Simulation summary

Task: estimate the r²SCAN+U+rVV10 result for PbFeBr5 [C2/c].
Answer: hole eff. mass (c direction) 0.26 m_0, hole effective mass along a* 2.3 m_0 and m_h* along b 8.2 m_0

Q: What does DFT (r2SCAN) give for Ca2PbUO6 [R3]?
A: The in-plane (ab) hole effective mass is 4.2 m_0 and the hole eff. mass (c direction) is 2.0 m_0.

Task: estimate the r²SCAN+rVV10 result for Cs2Mn3S4 [C222].
Answer: m_h* along b 1.3 m_0, hole effective mass along a 2.0 m_0 and hole eff. mass (c direction) 3.0 m_0

Q: What does r²SCAN+rVV10 give for C13H11ClN2O7 [P-1]?
A: The m_h* (8° from b) is 20 m_0.

Q: What does DFT (r2SCAN) give for strontium pyrovanadate [C2/m]?
A: The m_h* along b is 2.6 m_0, the hole eff. mass (3° from c) is 3.4 m_0 and the effective hole mass along a direction tilted 3° from the normal to the b–c plane is 10 m_0.

Q: What does DFT (r2SCAN) give for NbP3O9 [Cc]?
A: The hole eff. mass (8° from c) is 5.3 m_0, the effective hole mass along a direction tilted 8° from the normal to the b–c plane is 14 m_0 and the m_h* along b is 18 m_0.

Q: What does DFT (r2SCAN) give for Cd2UO5 [C2/c]?
A: The m_h* along b is 1.6 m_0, the hole eff. mass (8° from a) is 3.3 m_0 and the effective hole mass along a direction tilted 8° from the normal to the a–b plane is 10 m_0.

Task: estimate the DFT (r2SCAN) result for LiBaScF6 [P-31c].
Answer: in-plane (ab) hole effective mass 10 m_0 and hole eff. mass (c direction) 5.7 m_0

Q: What does r²SCAN+rVV10 give for C8H10CdK2N2 [C2/c]?
A: The hole eff. mass (c direction) is 1.4 m_0 and the hole effective mass along a* is 47 m_0.

Task: estimate the r²SCAN+rVV10 result for potassium lanthanum sulfide [P63/mmc].
Answer: in-plane (ab) hole effective mass 2.6 m_0 and hole eff. mass (c direction) 1.0 m_0

Q: What does r²SCAN+U give for Mg2VF6 [P42/mnm]?
A: The in-plane (ab) hole effective mass is 31 m_0.

Q: What does r²SCAN+rVV10 give for CsNaLiP [R3m]?
A: The in-plane (ab) hole effective mass is 0.87 m_0 and the hole eff. mass (c direction) is 20 m_0.

Q: What does r²SCAN+rVV10 give for C12H9NO3 [P-1]?
A: The hole eff. mass (4° from a) is 0.88 m_0 and the effective hole mass 8° away from the [1−1−1] direction is 6.6 m_0.

Q: What does DFT (r2SCAN) give for CuCoS2 [P21/m]?
A: The hole eff. mass (7° from c) is 0.87 m_0, the m_h* along b is 1.6 m_0 and the effective hole mass along a direction tilted 7° from the normal to the b–c plane is 2.9 m_0.

Task: estimate the r²SCAN+rVV10 result for Nb3TeI7 [P3m1].
Answer: in-plane (ab) hole effective mass 5.3 m_0 and hole eff. mass (c direction) 3.5 m_0

Q: What does DFT (r2SCAN) give for MgB2O(OH)6 [P42/n]?
A: The in-plane (ab) hole effective mass is 6.6 m_0 and the hole eff. mass (c direction) is 18 m_0.